Calculated properties

ωB97X-D3(BJ) gives the first-order saddle point on the gas-phase ligand-exchange pathway from MoO<sub>2</sub>Cl<sub>2</sub> + GeH<sub>4</sub> to MoH(O)<sub>2</sub>Cl + GeH<sub>3</sub>Cl (on the singlet surface) a length of the forming Ge–Cl bond of 2.49 angstrom and a BO_Mayer(Ge–Cl) of the forming bond of 0.48.